TaTiGeC(10-11) surface in P63mc, top layer Ta, then C and, on the other side, top layer Ge, then Ta and C by r²SCAN → average surface formation energy 2.06 J/m², mean surface stress (f_xx + f_yy)/2 (tension positive) 3.1 N/m
ZnCu2Sr2O2S2(101) surface in I4/mmm, top layer ZnO, then S and, on the other side, top layer S, then Cu by r²SCAN → average surface formation energy 0.83 J/m², depth of empty surface states below the conduction band minimum 0.18 eV, mean surface stress (f_xx + f_yy)/2 (tension positive) 1.2 N/m
Zr2Hf2C3(100) surface in C2/m, top layer Zr, then Hf and, on the other side, top layer C, then Zr by r²SCAN → average surface formation energy 3.07 J/m², mean surface stress (f_xx + f_yy)/2 (tension positive) -0.5 N/m
GaZnScY(111) surface in F-43m, top layer Y, then Ga and, on the other side, top layer Zn, then Sc by r²SCAN → average surface formation energy 1.36 J/m², mean surface stress (f_xx + f_yy)/2 (tension positive) 1.5 N/m
Cr2InSe4(100) surface in Fd-3m, top layer 2 Se, then 2 Cr and, on the other side, top layer In, then 2 Se by r²SCAN → average surface formation energy 0.45 J/m², mean surface stress (f_xx + f_yy)/2 (tension positive) 1.8 N/m
BaMg4Zn in Pmma, (100) surface, ending in Mg over Mg and BaMgZn and, on the other side, ending in Mg over BaMgZn by r²SCAN → average surface formation energy 0.77 J/m², mean surface stress (f_xx + f_yy)/2 (tension positive) 0.1 N/m
T-Al18Mn2Mg3(111) surface, top layer 3 Al, then Mg3Mn and, on the other side, top layer Mg, then 3 Al by r²SCAN → average surface formation energy 0.99 J/m², mean surface stress (f_xx + f_yy)/2 (tension positive) 2.2 N/m
YMgCu4 in F-43m, (111) surface, ending in half a plane of Mg over Cu and, on the other side, ending in half a plane of Mg over 3 Cu by r²SCAN → average surface formation energy 1.48 J/m², mean surface stress (f_xx + f_yy)/2 (tension positive) 1.3 N/m
Ga8As7N(110) surface in F-43m, top layer Ga, then Ga2As4 and, on the other side, top layer Ga4As3N, then Ga by r²SCAN → average surface formation energy 0.58 J/m², mean surface stress (f_xx + f_yy)/2 (tension positive) 0.7 N/m
HgCd4S5 in R3m, (01-120) surface, ending in HgCd4S5 over HgCd4S5 by r2SCAN+rVV10 → average surface formation energy 0.54 J/m², mean surface stress (f_xx + f_yy)/2 (tension positive) 0.2 N/m
AlLa2Sb4(111) surface in P-4m2, top layer Al, then La and, on the other side, top layer La, then Sb by r2SCAN+rVV10 → average surface formation energy 0.83 J/m², mean surface stress (f_xx + f_yy)/2 (tension positive) 0.7 N/m
Ir3La2Sb4(100) surface in Pnma, top layer Ir, then Sb and 2 La and, on the other side, top layer Sb, then Sb and Ir by r²SCAN → average surface formation energy 0.86 J/m², mean surface stress (f_xx + f_yy)/2 (tension positive) 1.5 N/m
In2Rh3S2(01-12) surface in R-3m, top layer S, then 2 Rh and, on the other side, top layer RhIn2, then S by r²SCAN → average surface formation energy 1.04 J/m², mean surface stress (f_xx + f_yy)/2 (tension positive) 0.2 N/m
Fe7Si(001) surface in I4/mmm, top layer FeSi, then 2 Fe and, on the other side, top layer 2 Fe, then 2 Fe and 2 Fe by r²SCAN → average surface formation energy 2.20 J/m², mean surface stress (f_xx + f_yy)/2 (tension positive) 2.0 N/m
hexagonal ZrBaSe3(10-11) surface, top layer a half layer of Se, then Zr and, on the other side, top layer a half layer of Se, then BaSe by r2SCAN+rVV10 → average surface formation energy 0.53 J/m², mean surface stress (f_xx + f_yy)/2 (tension positive) 0.7 N/m
GaCuSiSe4(110) surface in I-4, top layer SiSe2, then CuGaSe2 and, on the other side, top layer CuGaSe2, then SiSe2 by r²SCAN → average surface formation energy 0.47 J/m², filled surface-state position with respect to the VB maximum 0.10 eV, depth of empty surface states below the conduction band minimum 0.67 eV, mean surface stress (f_xx + f_yy)/2 (tension positive) 0.5 N/m
Ti2Mn2CoIrSi2 in P-4m2, (101) surface, ending in 2 Ti over CoIr and, on the other side, ending in 2 Mn over 2 Si by r²SCAN → average surface formation energy 2.96 J/m², mean surface stress (f_xx + f_yy)/2 (tension positive) 3.1 N/m
GaAg2(11-20) surface in P-62m, top layer 2 Ag, then 3 Ga and, on the other side, top layer Ag, then 2 Ag by r²SCAN → average surface formation energy 0.87 J/m², mean surface stress (f_xx + f_yy)/2 (tension positive) 0.9 N/m
ZnMgO2(10-10) surface in P3m1, top layer MgO, then ZnO and, on the other side, top layer ZnO, then MgO by r²SCAN → average surface formation energy 1.31 J/m², filled surface-state position with respect to the VB maximum 0.25 eV, mean surface stress (f_xx + f_yy)/2 (tension positive) -1.4 N/m
In2SnSe in I-42d, (101) surface, ending in In over Se, In and Se and, on the other side, ending in Sn over In and Sn by r2SCAN+rVV10 → average surface formation energy 0.63 J/m², mean surface stress (f_xx + f_yy)/2 (tension positive) 1.0 N/m
Cu2Al2SeS3 in C2, (20-1) surface, ending in S over Al and, on the other side, ending in Cu over S by r²SCAN → average surface formation energy 0.58 J/m², mean surface stress (f_xx + f_yy)/2 (tension positive) -0.2 N/m
Ga10PdLa2(001) surface in I4/mmm, top layer Ga, then 2 Ga and Ga and, on the other side, top layer La, then Ga by r²SCAN → average surface formation energy 1.05 J/m², mean surface stress (f_xx + f_yy)/2 (tension positive) 0.4 N/m
PrNi2In in Pmma, (101) surface, ending in Pr over Ni and, on the other side, ending in Ni over In by r²SCAN → average surface formation energy 1.25 J/m², mean surface stress (f_xx + f_yy)/2 (tension positive) 1.4 N/m
GaCu2LaSr2O7(310) surface in Ima2, top layer Ga, then O and, on the other side, top layer Cu, then Cu and Sr by r²SCAN → average surface formation energy 1.17 J/m², mean surface stress (f_xx + f_yy)/2 (tension positive) 0.1 N/m